First-principles data

When AlIn7 (space group P-6m2) is calculated with hybrid DFT (HSE06) (remark: doubtful: it includes the strain energy of another functional's geometry), the mixing energy relative to Al and In in the P63/mmc structure is 62.02 meV atom⁻¹.